Simulation summary

Task: estimate the PBE result for Cl substituting for O (site 1 of 3) in Ta2O5 in Pbam (1 in 20) (remark: doubtful: it includes the strain energy of another functional's geometry).
Answer: substitution energy 3.6 eV

Task: estimate the PBEsol result for a vanadium atom occupying a Sn lattice site (site 1 of 2) in GeO8Sn3 in C2/m (on 1 of 12 sublattice sites).
Answer: substitution energy -1.7 eV

Task: estimate the PET-OMat-S (machine-learned potential) result for W_Mo (site 3 of 3) in MoN2Ti in C2/m (on 1 of 8 sublattice sites).
Answer: substitution energy 0.4 eV

Task: estimate the r2SCAN result for Bi_Si (next to 3 Co and 6 Ti) in CoSiTi in P31m (on 1 of 9 sublattice sites).
Answer: substitution energy 3.1 eV

Task: estimate the r2SCAN+D3(BJ) result for Br_Se (next to 3 Ti) in HfSe4Ti in P-3m1 (on 1 of 16 sublattice sites).
Answer: substitution energy -0.5 eV

Q: What does PBE give for Hg substituting for Ga in GaAlPSb in I212121 (1 in 8) (remark: doubtful)?
A: The substitution energy is 1.0 eV.

Q: What does SevenNet-0 (machine-learned potential) give for Zn_Al (6-fold site) in aluminum(III) oxide in R3m (on 1 of 14 sublattice sites)?
A: The substitution energy is 4.6 eV.

Q: What does PET-OMat-S+D3(BJ) (machine-learned potential) give for Cl_Se in gray selenium (Se) (on 1 of 27 sublattice sites)?
A: The substitution energy is -0.2 eV.

Task: estimate the r2SCAN+rVV10 result for As_Si in Ge3Si in P-4m2 (on 1 of 8 sublattice sites) (remark: doubtful: it includes the strain energy of another functional's geometry).
Answer: substitution energy 0.7 eV

Task: estimate the optB88-vdW result for Nb_W in S4TaW in P-6m2 (on 1 of 4 sublattice sites).
Answer: substitution energy -0.8 eV

Task: estimate the PBE result for Ge substituting for P in Al4PAs2Sb in P-42m (1 in 4) (remark: doubtful).
Answer: substitution energy 1.8 eV

Task: estimate the PBEsol result for As_Ge in CGeSi2 in P3m1 (on 1 of 9 sublattice sites).
Answer: substitution energy 0.0 eV

Q: What does WC give for Ge_P in HfN3P in Amm2 (on 1 of 6 sublattice sites) (remark: doubtful: it includes the strain energy of another functional's geometry)?
A: The substitution energy is 1.9 eV.

Q: What does PBEsol give for Si_N (next to 3 Ge and 1 Sn) in Ge2N4Sn in Imma (on 1 of 16 sublattice sites)?
A: The substitution energy is 1.9 eV.

Task: estimate the SevenNet-0 (machine-learned potential) result for P_N in molybdenum mononitride in P6_3/mmc (on 1 of 16 sublattice sites).
Answer: substitution energy 0.8 eV

Task: estimate the PET-OMAD-S (machine-learned potential) result for C_Si (next to 3 Si and 1 Sn) in Si7Sn in P-43m (on 1 of 28 sublattice sites).
Answer: substitution energy 1.2 eV

Q: What does r2SCAN give for Sn substituting for Al in B2 NiAl in Pm-3m (1 in 16) (remark: doubtful: it includes the strain energy of another functional's geometry)?
A: The substitution energy is 1.8 eV.

Task: estimate the LDA result for Cs_K in F6KNaTi in F-43m (on 1 of 4 sublattice sites) (remark: doubtful: it includes the strain energy of another functional's geometry).
Answer: substitution energy 0.0 eV

Task: estimate the r2SCAN+D3(BJ)-ATM result for Ge_Si in MoSiTi in Ima2 (on 1 of 8 sublattice sites) (remark: doubtful: it includes the strain energy of another functional's geometry).
Answer: substitution energy 0.7 eV

Task: estimate the MACE-MPA-0 (machine-learned potential) result for N_C (site 6 of 6) in C2SiTi in P3m1 (on 1 of 18 sublattice sites).
Answer: substitution energy -3.3 eV

Q: What does optB86b-vdW give for S substituting for As in GaAs in I-4m2 (under -3% of biaxial strain in the (001) plane, 1 in 16) (remark: doubtful: it includes the strain energy of another functional's geometry)?
A: The substitution energy is 0.0 eV.

Q: What does PET-OMat-S (machine-learned potential) give for In_Ag in AgAl2NiRu in I4mm (on 1 of 5 sublattice sites)?
A: The substitution energy is -0.2 eV.

Q: What does PBEsol give for Hg_Al (site 2 of 3) in AlGaP2 in P3m1 (on 1 of 9 sublattice sites) (remark: doubtful)?
A: The substitution energy is 2.2 eV.

Task: estimate the PBE result for I_Se in Hg2SSe in P3m1 (on 1 of 9 sublattice sites) (remark: doubtful: it includes the strain energy of another functional's geometry).
Answer: substitution energy -0.1 eV

Task: estimate the PBEsol result for Ge_Al in AgAlCl6Cs2 in Fm-3m (on 1 of 4 sublattice sites).
Answer: substitution energy 2.9 eV

Q: What does vdW-DF-C09 give for As_N (site 1 of 2) in NNbTa in P31m (on 1 of 9 sublattice sites) (remark: doubtful: it includes the strain energy of another functional's geometry)?
A: The substitution energy is 6.2 eV.

Q: What does PBE give for B_C in rock-salt tantalum(IV) carbide (on 1 of 16 sublattice sites) (remark: doubtful)?
A: The substitution energy is 0.1 eV.

Q: What does MACE-MPA-0 (machine-learned potential) give for Sb_Mo (next to 6 Te) in Mo2SSeTe2 in P3m1 (on 1 of 8 sublattice sites) (remark: doubtful: it includes the strain energy of another functional's geometry)?
A: The substitution energy is 2.8 eV.

Task: estimate the PBE result for O_N in MoNTa in P4/nmm (on 1 of 8 sublattice sites).
Answer: substitution energy -0.8 eV

Q: What does r2SCAN give for Ga_Mg in Mg4O8SiSn in F-43m (on 1 of 8 sublattice sites)?
A: The substitution energy is 4.3 eV.

Task: estimate the PET-OMat-S (machine-learned potential) result for Bi substituting for Cd (next to 4 Se) in Cd5Se4Te in Cm (1 in 15).
Answer: substitution energy 1.5 eV

Task: estimate the PBEsol result for Ga_Zn in Ni2O4Zn in I4_1/a (on 1 of 4 sublattice sites).
Answer: substitution energy -1.0 eV